Computed values

crystal  space group  system  method  remark  result
amorphous In-Ga-Zn oxide (In:Ga:Zn = 10:1:1)  -  O atom (bonded to 5 In; to 4 In without the defect; 2.43 Å from the defect) at an O vacancy (charge +2; the missing O was bonded to 3 In; nearest metals In at 1.7 Å, In at 2.3 Å, In at 2.4 Å, In at 3.1 Å and In at 3.3 Å)  LAK on r2SCAN geometries  such values missed their lab check; a learned potential made the glass; includes a lasting rearrangement of the glass  quadrupole coupling C_Q of ¹⁷O -1.29 MHz
(1̄11) facet of monoclinic HfO₂ bearing 2.3 terminal and 2.3 bridging hydroxyl (OH) groups per square nanometer  -  reaction SiMe3(NMe2) → SiMe3* + NMe2* (with further changes of bonds; SiMe3(NMe2) = (dimethylamino)trimethylsilane), slab cell with a surface area of 1.31 nm²  r2SCAN+rVV10  -  Bader charge of the reacting Hf atom at the transition state 2.73 e; Bader charge of the reacting O atom at the transition state -1.35 e; Bader charge of the reacting Si atom at the transition state 2.95 e; Bader charge of the reacting N atom at the transition state -1.35 e
unmodified copper (111)  -  ordered monolayer of the amine C10H6F17N (R-NH2 → RNH2*, R = 1H,1H,2H,2H-perfluorodecyl), molecular coverage 2.6 nm⁻², 1 per periodic cell  BEEF-vdW on rev-vdW-DF2 geometries  this kind of calculation missed its lab check; such changes were mostly too negative  change in work function on coating -0.93 eV
isolated neutral In–Ir atom pair  -  collision: head-on, energy: CM frame, electronic state: lowest found  scalar-relativistic r2SCAN  not checked against measurements; lacks spin-orbit coupling, which matters here  distance of closest approach (at 1 eV) 1.961 Å; distance of closest approach (at 3 eV) 1.886 Å; distance of closest approach (at 10 eV) 1.726 Å; distance of closest approach (at 30 eV) 1.511 Å; distance of closest approach (at 100 eV) 1.243 Å
zinc-blende AlAs  F4̄3m, No. 216  Ga_Al, Δμ_i = 0 for all elements, relative to the elemental phases  DFT-HSE06  not checked against measurements  formation energy with Fermi level in mid gap 0.34 eV; most stable charge with Fermi level in mid gap 0.00 e; formation energy with Fermi level at valence band top (charge 0) 0.34 eV
otherwise H-saturated Si(110)  -  reaction SiH3Cl(g) → SiH3* + Cl* (dissociative adsorption) at two bonded surface atoms (bare Si and bare Si), lateral cell area of 1.25 nm²  HSE06-D3(BJ)//r2SCAN+rVV10 with a CCSD(T) cluster correction  r2SCAN+rVV10 missed its lab check on barriers  activation barrier (from the adsorbed state) 0.21 eV; transition-state energy (relative to the separated reactants) -0.19 eV; reverse barrier 2.25 eV; overall barrier (largest rise from any state to a later one) 0.21 eV
Si(nPr)Cl3 adsorbed on hydroxylated α-Al2O3(0001), with 15.3 bridging OH per nm²  -  molecularly adsorbed at 0.73 per nm²  r2SCAN+rVV10  -  net Bader charge on the adsorbate 0.01 e; vacuum level shift on adsorption 0.19 eV
TiO₂ in its rutile form  -  monodomain C2/c phase in a (111) film, in-plane lattice taken 25% of the way from unstrained to that of WO₂, ideal rutile axes a ≤ b, fixed cell at 0 K  DFT-PBEsol  the same calculation in r2SCAN+rVV10 missed its lab check; undoped rutile TiO2 comes out much too soft  permittivity between fields of ±1 MV/cm (normal to the film) 275; polarization induced by 1 MV/cm (normal to the film) 24.22 μC/cm²; energy density stored at 1 MV/cm (normal to the film) 11.03 J/cm³
the gas-phase reaction GeMe3(OPh) → GeMe3 + OPh  -  -  ωB97M-V//PBE0-D3(BJ)  not checked against measurements  bond dissociation enthalpy at 298 K 328.7 kJ/mol; Gibbs energy of reaction at 298 K and 1 bar 274 kJ/mol; Gibbs energy of reaction at 500 K and 1 bar 235 kJ/mol; Gibbs energy of reaction at 700 K and 1 bar 196 kJ/mol
(110) MgF₂ surface  -  reaction Mg* + CO(g) → Mg(CO)* at a top Mg atom (originally bonded to 5 F), A = 1.58 nm² per surface cell  rev-vdW-DF2//r2SCAN+rVV10  not checked against measurements  reaction energy of the ligand's uptake -0.49 eV
Nb₂GaC MAX phase  P6₃/mmc, No. 194  -  r2SCAN + Boltzmann transport with electron-phonon scattering  this method missed its lab check  phonon-limited resistivity at 295 K (along a) 18.6 μΩ cm; phonon-limited resistivity at 295 K (along c) 51.4 μΩ cm; phonon-limited resistivity at 295 K (from the conductivity's mean over directions) 23.7 μΩ cm; electron mean free path at 295 K, as ρλ over the phonon-limited resistivity 5.44 nm
quartz (SiO₂)  P3₂21, No. 154  Pd_Si, N↑ − N↓ equivalent to 1 μB at q = +1 and 2 μB at q = 0  HISS  the spin is unsure; a lower state was found; such values missed their lab check  vertical emission energy if radiative (electron capture at charge +1) 6.68 eV; vertical photoionization energy (electron release from charge 0) 8.75 eV; vertical emission energy if radiative (hole capture at charge 0) 0.22 eV; vertical photoionization energy (hole release from charge +1) 2.29 eV
AB-type thermal ALD process (A = TiF₄, B = SiH₂Cl₂) for TiSi₂ on Si-terminated TiSi₂(111) in the C54 structure  -  doses: 10 Pa for 2 s then 100 Pa for 10 s, with 5 s purges  a mean-field microkinetic model on r2SCAN+rVV10//rev-vdW-DF2 (worse than guessing on published processes)  this model missed its lab check; some by-products' volatility is assumed; saturation is unsure, as dense layers rebuild the surface; self-limited growth  net Si growth per cycle (200 °C) 1.1 atoms/nm²; net Ti growth per cycle (200 °C) 0.56 atoms/nm²; net Si growth per cycle (300 °C) 1.7 atoms/nm²; net Ti growth per cycle (300 °C) 0.86 atoms/nm²
rhombohedral Sb₂Te₃  -  Crᵢ  r2SCAN+rVV10 with HSE06 band edges  a lower state may be missing; a further charge may be stable; this method missed its lab check  highest stable charge 1 e; lowest stable charge 0.00 e
Co(tmeda)Cl2 adsorbed on Co/Si-terminated CoSi(100)  -  tmeda: tetramethylethylenediamine  rev-vdW-DF2  -  Co-N bond length within the adsorbate 2.27 Å; longest Co-Cl bond length within the adsorbate 2.44 Å
amorphous In-Ga-Zn-O (In:Ga:Zn = 4:2:3)  -  O atom (bonded to 2 In and 1 Ga; 3.27 Å from the defect) at interstitial H (charge -1; as H on metal; nearest metals Ga at 1.6 Å, Zn at 2.0 Å, In at 2.7 Å, Zn at 3.0 Å and Zn at 3.3 Å)  DFT-r2SCAN  not checked against measurements; a learned potential made the glass; usually not the lowest form at this charge; without the cell's charged background, about 0.2 eV higher per unit of positive charge; with the core hole its sign may differ  initial-state O 1s binding-energy shift (relative to its element's mean in the defect-free film) -0.15 eV; initial-state O 1s binding-energy shift (relative to the same atom without the defect) -0.06 eV